{"compound": "amorphous Ta2O5 with a surface OH density of 4.7 nm⁻²", "system": "etch step *Ta + *OH + HF(g) + HF(g) → *Ta-F + HF(g) + H2O(g) (HF turning OH into H2O, with a second HF as the proton's relay), at a site with one Ta that starts bonded to O at 1.88, O at 1.89, O at 1.90, O at 1.91 and O at 2.05 Å, 1.27 nm² cell", "method": "RPBE//r2SCAN+rVV10", "remark": "not checked against measurements; one patch of a glass that a learned potential made; the surface is metastable, as it has a lower form", "coadsorption energy E_coads of both reactant molecules (negative = bound) [eV]": -0.88, "ΔE (separated reactants → separated products) [eV]": -0.49, "reaction energy ΔE at the most favourable site found (isolated reactants to isolated products) [eV]": -0.65, "energy of reaction from infinitely separated reactants to surface-bound products prior to desorption [eV]": -1.12, "E(both gaseous products desorbed) − E(both adsorbed) [eV]": 0.63}
{"compound": "low-density a-InGaZnO4 (ρ = 4.75 g/cm³)", "system": "In atom (bonded to 4 O; 2.52 Å from the defect) at two interstitial H from a split H2 (charge 0; as one H on metal and a hydroxyl; the metals nearest to either H are Zn at 1.9 Å, In at 1.9 Å, Ga at 2.4 Å, In at 2.5 Å and Zn at 3.2 Å)", "method": "LAK on r2SCAN geometries", "remark": "such values missed their lab check, which had only other elements; a learned potential made the glass; the sign means little, as η is near 1", "¹¹⁵In quadrupolar coupling constant C_Q [MHz]": -320}
{"compound": "lone Bi adatom at a square-microfaceted A step on Zn(0001)", "method": "transition-state theory on r2SCAN+rVV10", "remark": "this method missed its lab check on barriers; only a scale, as the barrier is under 3 kT", "single-path rate of adatom descent at the step via atomic exchange at 25 °C [s⁻¹]": 1.7e+11, "single-path rate of adatom descent at the step via atomic exchange at 100 °C [s⁻¹]": 2.6e+11, "single-path rate of adatom descent at the step via atomic exchange at 250 °C [s⁻¹]": 4.2e+11, "single-path rate of adatom descent at the step via atomic exchange at 400 °C [s⁻¹]": 5.5e+11}
{"compound": "a free-standing (100) film of 3 cation layers cut from tetragonal (P42/nmc) HfO2", "system": "indexed on a 3.6 × 3.6 × 5.2 Å cell, bare", "method": "r2SCAN+rVV10", "remark": "not checked against measurements; the film left that phase as it relaxed, and what it became depends on the search", "excess stress per surface in the direction of the 5.16 Å cell edge (positive values tensile) [N/m]": 0.20, "surface excess stress per side of the slab, at right angles to the 5.16 Å cell axis (negative if compressive) [N/m]": 3.38, "per-face excess shear stress magnitude along the 5.16 Å cell vector [N/m]": 0.55}
{"compound": "gas-phase dissociative electron attachment e⁻ + AlBr3(PMe3) → AlBr2(PMe3) + Br⁻", "method": "CCSD(T)//ωB97X-D3(BJ)", "remark": "not checked against measurements", "thermodynamic threshold energy at 0 K [eV]": 1.26}
{"compound": "rutile SnO2", "space_group": "P42/mnm", "system": "F on O's site next to In on Sn's site, charge +1, spin 1/2, about Cs symmetry, nucleus: O with 2 Sn at 2.17 to 2.18 Å and 1 In at 2.29 Å, with the most spin", "method": "DD-PBE0 on HSE06 geometries", "isotropic ¹⁷O HFCC [MHz]": -51.8, "anisotropic ¹⁷O hyperfine coupling constant b (A∥ = a + 2b) [MHz]": -131, "quadrupolar coupling constant χ of oxygen-17 [MHz]": -13.5, "site spin magnetisation (Voronoi-cell integration) [electrons]": 0.898}
{"compound": "AbbA CbA HfSSe/GaSe bilayer, HfSSe on top with its Se plane facing GaSe, then Hf, then S", "system": "site order bottom to top, uppercase = anion, coherently strained layers", "method": "rev-vdW-DF2 with spin-orbit coupling", "remark": "not checked against measurements", "energy of the top of the valence band measured from the vacuum level on the upper side, at 0.14 of the distance from Γ to K [eV]": -5.855, "fraction of the VBM probability density in layer 1 from the bottom [%]": 77, "fraction of the VBM probability density in layer 2 from the bottom [%]": 23, "conduction band minimum at M relative to the top vacuum level [eV]": -5.158, "layer 1 contribution to the CBM (layers counted from the bottom) [%]": 1, "layer 2 contribution to the CBM (layers counted from the bottom) [%]": 99}
{"compound": "gas-phase ligand exchange via proton transfer HfI4 + CH3C(O)OH → Hf(CH3C(O)O)I3 + HI", "method": "PBE0-D3(BJ)//ωB97X-D3(BJ)", "remark": "the same calculation in ωB97M-V missed its lab check on transition metals' reaction enthalpies", "ΔH of reaction at 298 K [kJ/mol]": -17.1}